{"formula": "LuTaO₄ (lutetium tantalate)", "sg": "P2/c, no. 13", "case": "+1.6% uniaxial strain along [010]", "xc": "PBEsol", "calculated lowest direct bandgap [eV]": 4.427}
{"formula": "CsHgInCl₆", "sg": "P312, no. 149", "xc": "PBEsol", "minimum optical phonon frequency ω_min at the Γ point (imaginary modes negative) [cm-1]": 35.63, "average high-frequency dielectric constant": 2.961, "static refractive index n(0) averaged over directions": 1.721, "birefringence (ne − no)": -0.151}